According to rVV10, monoclinic MoSeTe (C2/m) has an electronic DOS in a window of about ±0.2 eV centered on the Fermi energy of 0.443 states/eV per atom, a polycrystalline shear modulus in the Voigt-Reuss-Hill approximation of 18.00 GPa, a Hill Young's modulus EH of 47.08 GPa, a ν_VRH of 0.308, a longitudinal wave velocity of the polycrystalline aggregate of 3.062 km s⁻¹ and a transverse wave speed cT in a polycrystalline solid of 1.613 km s⁻¹.
According to HSE06, MnPd3Ni12 (P4/mmm) has a cell volume per atom of 12 Å^3/atom.
According to HSE06+D3(BJ), trigonal Sn5SSe5Te4 (P3m1) (+1% equibiaxial strain in (0001)) has a computed energy gap of 0.0 eV.
At the r2SCAN level, BaAg2GeS3Se (P21) (-1% biaxial strain in the (100) plane) shows a ΔE vs. the undeformed cell of 1.061 meV atom⁻¹ and a mean in-plane stress (negative in compression) of -0.646 GPa.
According to PBEsol, orthorhombic InGaFe (Pmmm) ((001)-layered antiferromagnetic order) has an electronic DOS in a window of about ±0.4 eV centered on the Fermi energy of 0.734 states/eV per atom, a largest local magnetic moment (spin contribution) of 0.956 μ_B and an energy relative to the ferromagnetically initialized state of -6.58 meV per Fe atom.
At the r2SCAN level, orthorhombic Cu3Mg5 (Cmmm) shows a crystallographic density Dx of 3.893 g/cm^3, a mean nearest-neighbour (NN) spacing of 2.742 Å, a lattice constant a of 6.707 Å, a b of 8.957 Å, a lattice constant c of 4.433 Å and a mean radius of the first coordination shell around the copper site of 2.925 Å.
According to r2SCAN, cubic BiBa2AsO6 (Fm-3m) has a computed energy gap of 2.0 eV.
At the r2SCAN level, orthorhombic AgCuC4N6 (Amm2) shows a computed energy gap of 2.6 eV.
According to HISS+SOC, monoclinic C4H9Cl2F3O3PSSb (P2_1/c) has an effective mass of electrons of 3.26 m₀.
At the HSE06 level, orthorhombic IrBaO2 (Cmcm) (-1% equibiaxial strain in (010)) shows a computed energy gap of 0.0 eV.
At the r2SCAN level, HfRhGa (P-62m) shows a cell volume per atom of 17 Å^3/atom.
At the r2SCAN level, cubic Rh7Ti (Fm-3m) (-1% equibiaxial strain in (110)) (remark: doubtful: the k-mesh, or the interpolation on it, may be too coarse) shows an electronic DOS in a window of about ±0.2 eV centered on the Fermi energy of 0.821 states/eV per atom.
At the HSE06 level, orthorhombic TaLaN2O (Fmmm) (+1.5% equibiaxial strain in (100)) shows a first-shell O bond distance (max.) of 2.018 Å and an ε⊥ (normal to the (100) plane) of -0.828 %.
According to mTASK, Ga2AlPAs2 (P3m1) has a computed energy gap of 2.2 eV.
According to r2SCAN+D3(BJ), monoclinic Se3Te2 (Cc) (+3.6% equibiaxial strain in (001)) has a directionally averaged hole effective mass (harmonic mean) of 0.827 m₀.
At the PBEsol level, TiNb5NiPt (Pmm2) (+0.75% biaxial strain in the (100) plane) shows an electronic DOS in a window of about ±0.2 eV centered on the Fermi energy of 0.825 states/eV per atom, a ΔE vs. the undeformed cell of 2.349 meV atom⁻¹ and a mean in-plane stress (negative in compression) of 3.077 GPa.
At the LDA level, Mg2LuBiO6 (R3) shows an effective mass of electrons of 0.41 m₀.
According to WC, tetragonal MgMn2Ti (P4/mmm) (remark: doubtful) has a computed energy gap of 0.0 eV.
According to PBEsol+D3, monoclinic CdCu2SiS2Se2 (C2) has a computed Eg (direct) of 0.772 eV.
According to GAM, tetragonal Zn3FeLu4 (P4/mmm) has an electronic DOS in a window of about ±0.2 eV centered on the Fermi energy of 0.846 states/eV per atom.
According to B1WC, trigonal MnNaCs2H6 (P-3m1) has a total magnetic moment per atom of 0.2 μ_B/atom.
According to HSE06, monoclinic Ag5Se2Cl (C2/m) (+2.4% equibiaxial strain in (001)) has a computed Eg (direct) of 2.154 eV, a directionally averaged hole effective mass (harmonic mean) of 0.635 m₀, a ΔE vs. the undeformed cell of 4.945 meV atom⁻¹ and a mean in-plane stress (negative in compression) of 1.529 GPa.
According to r2SCAN+rVV10, monoclinic RuI3 (C2/m) has an electronic DOS in a window of about ±0.2 eV centered on the Fermi energy of 0.773 states/eV per atom, a spin polarization near EF of -85.46 %, a polycrystalline shear modulus in the Voigt-Reuss-Hill approximation of 11.68 GPa, a Hill Young's modulus EH of 28.44 GPa, a largest local magnetic moment (spin contribution) of 0.652 μ_B and a ν_VRH of 0.218.
According to r2SCAN+rVV10, monoclinic NiMn2PdPt2Ru2 (C2/m) (using the Fe2Pt2PdMn2Ni cell parameters) (remark: doubtful) has an electronic DOS in a window of about ±0.2 eV centered on the Fermi energy of 0.927 states/eV per atom, a spin polarization near EF of 47.01 % and a largest local magnetic moment (spin contribution) of 3.876 μ_B.
According to CHGNet 0.3.0 (machine-learned potential), Ti2FeF9 (P-3m1) has a single-crystal elastic constant C44 of 35.40 GPa, a ν_VRH of 0.374, a longitudinal wave velocity of the polycrystalline aggregate of 6.166 km s⁻¹, a transverse wave speed cT in a polycrystalline solid of 2.769 km s⁻¹ and a Debye temperature from elastic wave velocities of 371.6 K.
At the N12-SX level, tetragonal SnMgSe2 (P4/nmm) shows a computed energy gap of 0.6 eV.
According to MS-PBEl, Ga4BN2P3 (R3m) has a computed energy gap of 0.0 eV.
At the PBEsol level, hexagonal AlCoPt (P-62m) shows a crystallographic density Dx of 11.86 g/cm^3, a mean nearest-neighbour (NN) spacing of 2.398 Å, a lattice constant a of 6.028 Å, a lattice constant c of 3.750 Å and a closest interatomic contact involving platinum of 2.491 Å.
At the PBEsol level, tetragonal PdNiPt5Si2 (I-4m2) (+1% equibiaxial strain in (001)) shows a cell volume per atom of 16 Å^3/atom.
According to r2SCAN, Heusler InPd2Zr has an electronic DOS in a window of about ±0.2 eV centered on the Fermi energy of 0.638 states/eV per atom, a ⟨vF⟩ of 4.343 10⁵ m/s, a polycrystalline shear modulus in the Voigt-Reuss-Hill approximation of 37.91 GPa, a Hill Young's modulus EH of 105.0 GPa, a single-crystal elastic constant C11 of 176.3 GPa and a single-crystal elastic constant C12 of 140.8 GPa.
At the PET-OMAD-S (machine-learned potential) level, NbMoSe4 (Amm2) (remark: doubtful: it includes the strain energy of another functional's geometry) shows a relative energy vs. Pmmn ordering of 19.30 meV atom⁻¹.
At the PBEsol+DMFT level, Rb2PdBrCl2I (Amm2) shows a largest long-lived d-shell local moment in the paramagnetic state of 0.003 μ_B and a max. d-shell μ_inst of 0.798 μ_B.